DFT results

r²SCAN predicts that Lu2B4O9 [P-1] has a clamped-ion permittivity ε∞ computed with the r2SCAN functional of 3.43.
r2SCAN+rVV10 gives Y4As2Se3 [Immm] a calculated density of 5.10 g/cm^3, a cohesion energy of 5.53 eV/atom and an electronic DOS g(EF) of 0.024 per eV per atom.